Simulation summary

Formula, Case, Theory, Remark, "Common logarithm of the H2 → M–H + hydroxyl hop rate per second over the lowest barrier, q = 0, 100 °C", "Common logarithm of the H2 → M–H + hydroxyl hop rate per second over the lowest barrier, q = 0, 250 °C", "Common logarithm of the H2 → M–H + hydroxyl hop rate per second over the lowest barrier, q = 0, 400 °C"
H2 interstitial in amorphous InGaZnO4, average over sites adjacent to voids, HISS + transition-state theory with r2SCAN prefactors, a learned potential made the glass; not checked against measurements, 5.1, 7.1, 8.2